DFT results

With Stillinger-Weber (force field), we obtain for CdZn4S5 [I-4m2] a bulk modulus K of 75 GPa.

With GGA-PBE, we obtain for nitrogen substituting for oxygen (next to 3 Cd and 1 Zn) in ordered Cd0.5Zn0.5O [P3m1] (5.56% N-doped, at a (0001) biaxial strain of -2.4% (ordered structure's axes)) (remark: doubtful) a net magnetic moment of the simulation cell (spin only) of 1.074 μ_B and a largest on-site spin moment of 0.644 μ_B.